r²SCAN+rVV10 with HSE06 band edges gives the Ag(111)–1L-GaS interface (remark: this method failed a lab check: a barrier's change between two contacts, against spectra) a barrier height Φ_Bn of 0.486 eV and a barrier height Φ_Bp of 2.789 eV.
In experiments on Nb on GaAs, the Schottky barrier for electrons is 0.77 eV (film, 1e+16 carriers per cm³, MOCVD-grown GaAs, metal deposited in UHV, I-V). r²SCAN with HSE06 band edges predicts that the Nb/GaAs(001) metal-semiconductor junction (remark: this method failed a lab check: a barrier's change between two contacts on one III–V crystal; this method failed a lab check: a barrier's change between two nitrides or other such compounds on Si or Ge) has a barrier height Φ_Bn of 0.63 eV and a barrier height Φ_Bp of 0.60 eV.
r²SCAN with HSE06 band edges predicts that ErPt2 on AlSb(110) (remark: this method failed its lab check; 4f levels left out) has a barrier height Φ_Bn of 0.97 eV and a barrier height Φ_Bp of 0.60 eV.
HSE predicts that Bi_Ge or Bi_Si substitutional defect at the NiSi0.5Ge0.5(010)/Si0.5Ge0.5(001) interface (1.62×10¹⁴ atoms/cm²) (remark: an idealized interface; the same calculation in r2SCAN failed its lab check) has a Φ_Bn of 0.52 eV and a Schottky barrier height for holes of 0.40 eV.
r²SCAN+rVV10 with HSE06 band edges predicts that V2C(010) (Pbcn) on ZnO(10-10) (P6_3mc) (remark: this method failed a lab check: a barrier's change between two metals on one substrate) has a barrier height Φ_Bn of -0.19 eV and a barrier height Φ_Bp of 2.71 eV.
r²SCAN with HSE06 band edges predicts that PdSn3 on Ge(110) (remark: this method failed its lab check) has a barrier height Φ_Bn of 0.70 eV and a barrier height Φ_Bp of -0.05 eV.
r²SCAN with HSE06 band edges predicts that AuSb2 on InAlAs2(001) (remark: this method failed its lab check) has a barrier height Φ_Bn of 0.79 eV and a barrier height Φ_Bp of 0.57 eV.
HSE gives F_i at the NiSi(001)/Si(001) interface (1.12×10¹⁴ atoms/cm²) (remark: another sort of site lies lower; a nearly equal site gives another shift; an idealized interface; the same calculation in r2SCAN failed its lab check) a Φ_Bn of 0.92 eV and a Schottky barrier height for holes of 0.23 eV.
r²SCAN with HSE06 band edges predicts that the IrSn/GaAs(001) metal-semiconductor junction (remark: this method failed its lab check) has a barrier height Φ_Bn of 0.64 eV and a barrier height Φ_Bp of 0.59 eV.
r²SCAN+rVV10 with HSE06 band edges predicts that the Cu(110)–1L-WSSe (Se side down) interface (remark: this method failed a lab check: a barrier's change between two contacts, against spectra) has a barrier height Φ_Bn of 0.765 eV and a barrier height Φ_Bp of 1.165 eV.
r²SCAN with HSE06 band edges predicts that the ScNiGa2/β-Ga2O3(100) metal-semiconductor junction (remark: this method failed its lab check) has a barrier height Φ_Bn of -0.06 eV and a barrier height Φ_Bp of 4.25 eV.
r²SCAN with hybrid band edges gives the interface between a-Ta0.7Ho0.3O2.2 and GaN (remark: a learned potential made the glass; this method failed a lab check: barrier for electrons; 4f levels left out) a conduction band offset (insulator relative to the semiconductor) of 1.377 eV.